Sc2GaTe (space group P21/m), (012) surface / DFT (r2SCAN) / surface energy γ 0.76 J/m2
HfV4O12 (space group R-3) / hybrid DFT (HSE06) / mean atomic volume 16.3 Å³/atom
GaZn2Li4SbS8 (space group C2) / hybrid DFT (HSE06) / computed band gap 2.42 eV
CaPb2Bi2 (space group R-3m) / DFT-PBEsol / formation energy per atom -0.28 eV per atom
Ni3CuBi7AsO24 (space group Cmme) / r2SCAN+U / K_0 158 GPa
OsScLaBaSiO3 (001) (space group P4/nmm) / DFT (r2SCAN) / surface energy γ 0.62 J/m2
Nd4C3O4 (space group P-1) / DFT (r2SCAN) (remark: 4f moments left out) / net magnetic moment μ 0.00 Bohr magnetons per atom
InMoAs22Te12Se24 (space group Pm) / r2SCAN+rVV10 / formation energy per atom -0.12 eV per atom
Sn5In2Zn5N12 (010) (space group Pc) / r2SCAN+rVV10 / surface energy γ 1.78 J/m2
Cu4AcLa (space group C2/m) / DFT (r2SCAN) / formation energy per atom -0.18 eV per atom
HgAg4Ge2S7 (space group Cc) / hybrid DFT (HSE06) / formation energy per atom -0.32 eV per atom
Li2IrO3 (lithium iridate) (space group C2/m) / DFT (r2SCAN) / K_0 128 GPa
LiBi3O8 (space group Cmmm) / r2SCAN+rVV10 / mean atomic volume 12.9 Å³/atom
Cr2B9P13 (11-20) (space group P3m1), spin-unpolarized / DFT (r2SCAN) / surface energy γ 2.04 J/m2
Mo12In3RbTe5S7 (space group Pm) / r2SCAN+rVV10 / mean atomic volume 23.1 Å³/atom
Si4B2O11 (space group P-1) / hybrid DFT (HSE06) / computed E_g (direct) 7.29 eV
SnInScZnO6 (space group R3) / DFT (r2SCAN) / donor level depth E_C − E_D (hydrogenic model) 24.3 meV / effective donor Bohr radius a_D 19.8 Å / total (electronic + ionic) dielectric constant ε_0 for screening of a point charge 14.9
AlFe2B2 (space group Pbam) / DFT (r2SCAN) / density ρ 5.99 g/cm3 / formation energy ΔE_cp relative to the most competing phases -62 meV/atom / cohesive energy E_c 5.38 eV per atom / D(E_F) 0.11 per eV per atom
Y2Ge2O7 (yttrium digermanate) (space group C2/m) / DFT (r2SCAN) / rigidity modulus 50 GPa / modulus of elasticity 133 GPa
Y2C2Te (012) (space group Pnma) / r2SCAN+rVV10 / work function 3.15 eV
Hf2Si3S (space group Cmcm) / DFT (r2SCAN) / formation energy per atom -0.90 eV per atom
InBiBa2O6 (space group C2/m) / hybrid DFT (HSE06) / computed band gap 1.30 eV
LiNbO3-type magnesium metatitanate (space group R3c) / hybrid DFT (HSE06) / net magnetic moment μ 0.00 Bohr magnetons per atom
vysotskite (PdS) (space group P42/m), (121) surface, slab: large / the study of adsorption in HSE06+D4 (starting from r2SCAN's structures) / E_ads of CO (HSE06+D4) -1.44 eV
SnSiO3 (space group P21/c), (100) surface / DFT (r2SCAN) / surface energy γ 0.36 J/m2
Ni2TaSe2 (space group Pnma) / r2SCAN+rVV10 / net magnetic moment μ 0.00 Bohr magnetons per atom
Mg4Ni4RuRh3In4 (space group P-43m), (110) surface / RPBE (remark: on the Mg2Ni2RuRhIn2 side of (110), next to In, Mg, Ni and Ru) / RPBE dissociative adsorption energy of N2 (adjacent fragments) -0.20 eV
La3SbTe3 (space group P2_13) / DFT-PBEsol / computed E_g (direct) 0.53 eV
Pt23Co4 (space group P-31m) / DFT (r2SCAN) (remark: the magnetic order is undecided) / highest magnetic moment on any atom 2.26 μ_B / saturation magnetisation μ_0M_s 0.00 T / absolute spin polarisation at the Fermi level 0.00 % / energy of the lowest non-ferromagnetic order relative to the ferromagnetic state -2 meV per magnetic atom
Th2NiS4 (space group P2_1) / DFT (r2SCAN) / density ρ 7.17 g/cm3 / formation energy ΔE_cp relative to the most competing phases 93 meV/atom / cohesive energy E_c 5.94 eV per atom
SnIn2Rh2 (space group P2_1/m) / DFT (r2SCAN) / rigidity modulus 53 GPa / modulus of elasticity 140 GPa
Hg26SiCS26 (space group R3m) / HSEsol / mean atomic volume 24.4 Å³/atom